DFT results

According to PBEsol, Ru substituting for Li in Li2O in Fm-3m (1 in 32) has a calculated gap between filled and empty levels of 0.925 eV. According to PBEsol, HgGa4Sb4Se in R3m has a calculated gap between filled and empty levels of 0.000 eV. According to PBEsol+SOC, a substitutional Rh impurity at the Mg site (RhMg) (4-fold site) in magnesium niobium oxide (Mg3Nb6O11) in P-3m1 (1 in 6) has a calculated gap between filled and empty levels of 0.000 eV. According to vdW-DF-cx, a substitutional Sn impurity at the Zn site (SnZn) in wurtzite ZnSe in P63mc (1 in 18) has a calculated gap between filled and empty levels of 0.460 eV.